First-principles data

Compound & Symmetry & System & Functional & Remark & Result \\
\hline
Sr2GeO4 & Fddd, #70 & electron self-trapping & r²SCAN & - & trapping energy 0.06 eV; level below conduction band 2.33 eV; distortion energy 2.27 eV \\
Zn3(AsO4)2 & P2_1/c, #14 & small hole polaron & r²SCAN & - & trapping energy 0.72 eV; level above valence band 2.33 eV; distortion energy 1.61 eV \\
LiNb6Cl19 & Pmma, #51 & small hole polaron & r2SCAN+rVV10 & - & trapping energy 0.13 eV; level above valence band 0.47 eV; distortion energy 0.34 eV \\
Sr5Ga6O14 & P2_1/c, #14 & electron self-trapping & r²SCAN & no self-trapped carrier was found & trapping energy 0.00 eV \\
BaSn2O3 & C2/c, #15 & electron self-trapping & r²SCAN & no self-trapped carrier was found & trapping energy 0.00 eV \\
scheelite-type CaSeO4 & - & small hole polaron & r²SCAN & - & trapping energy 0.82 eV; level above valence band 2.22 eV; distortion energy 1.40 eV \\
Sn5(BF4)F9 & P2_1/c, #14 & electron self-trapping & r2SCAN+rVV10 & - & trapping energy 1.16 eV; level below conduction band 2.55 eV; distortion energy 1.39 eV \\
C22H24N4O4Zn & P-1, #2 & small hole polaron & r2SCAN+rVV10 & - & trapping energy 0.23 eV; level above valence band 1.05 eV; distortion energy 0.82 eV \\
SrP2 & P2_1/c, #14 & small hole polaron & r²SCAN & no self-trapped carrier was found & trapping energy 0.00 eV \\
AgGa2AsSe2 & I-4m2, #119 & electron self-trapping & r2SCAN+rVV10 & no self-trapped carrier was found & trapping energy 0.00 eV \\
Ba2CaC6O6N6 & R-3, #148 & small hole polaron & r²SCAN & - & trapping energy 0.76 eV; level above valence band 2.02 eV; distortion energy 1.26 eV \\
Pb2Ti3O8 & C2/m, #12 & electron self-trapping & r2SCAN+rVV10 & - & trapping energy 0.34 eV; level below conduction band 0.98 eV; distortion energy 0.64 eV \\
CaCuSF & P4/nmm, #129 & small hole polaron & r²SCAN & no self-trapped carrier was found & trapping energy 0.00 eV \\
ordered AgBSe0.5S1.5 & C2, #5 & electron self-trapping & r²SCAN & no self-trapped carrier was found & trapping energy 0.00 eV \\
La2YRhO6 & P2_1/c, #14 & small hole polaron & r²SCAN & - & trapping energy 0.46 eV; level above valence band 1.14 eV; distortion energy 0.68 eV; hopping barrier 0.14 eV \\
Ca5Al2Sb6 & Pbam, #55 & small hole polaron & r2SCAN+rVV10 & no self-trapped carrier was found & trapping energy 0.00 eV \\
C14H14BrNO5 & P2_1, #4 & small hole polaron & r2SCAN+rVV10 & - & trapping energy 0.11 eV; level above valence band 0.36 eV; distortion energy 0.25 eV \\
Ge8Te7Se & R3m & self-trapped hole & r2SCAN+rVV10 & no self-trapped carrier was found & trapping energy 0.00 eV \\
BaWO4-II & - & small hole polaron & r²SCAN & - & trapping energy 0.72 eV; level above valence band 2.18 eV; distortion energy 1.46 eV \\
SbSiTe3 & R-3, #148 & small hole polaron & r2SCAN+rVV10 & no self-trapped carrier was found & trapping energy 0.00 eV \\
tetragonal PdS & - & electron self-trapping & r²SCAN & no self-trapped carrier was found & trapping energy 0.00 eV \\
Y2(CN2)3 & C2/m, #12 & electron self-trapping & r²SCAN & no self-trapped carrier was found & trapping energy 0.00 eV \\
Ba2InTaO6 & Fm-3m & self-trapped hole & r²SCAN & - & trapping energy 0.40 eV; level above valence band 1.43 eV; distortion energy 1.03 eV; hopping barrier 0.14 eV \\
BaZrN2 & P4/nmm, #129 & small hole polaron & r²SCAN & no self-trapped carrier was found & trapping energy 0.00 eV \\
CuAl3P2Se2 & P-4m2, #115 & small hole polaron & r²SCAN & no self-trapped carrier was found & trapping energy 0.00 eV \\
spinel Sn3N4 & Fd-3m & self-trapped electron & r²SCAN & no self-trapped carrier was found & trapping energy 0.00 eV \\
CaPt3O6 & Cmmm, #65 & small hole polaron & r²SCAN & no self-trapped carrier was found & trapping energy 0.00 eV \\
Zn3BeSe4 & I-42m, #121 & electron self-trapping & r²SCAN & no self-trapped carrier was found & trapping energy 0.00 eV \\
Cu2MgGeTe4 & I-42m, #121 & electron self-trapping & r2SCAN+rVV10 & no self-trapped carrier was found & trapping energy 0.00 eV \\
Cu3PSe3S & Cm, #8 & small hole polaron & r²SCAN & no self-trapped carrier was found & trapping energy 0.00 eV \\
β-K2CO3 & C2/c, #15 & electron self-trapping & r²SCAN & - & trapping energy 1.06 eV; level below conduction band 3.61 eV; distortion energy 2.55 eV; hopping barrier 0.95 eV \\
SrGa2O4 & P2_1/c, #14 & small hole polaron & r²SCAN & - & trapping energy 1.20 eV; level above valence band 2.88 eV; distortion energy 1.68 eV \\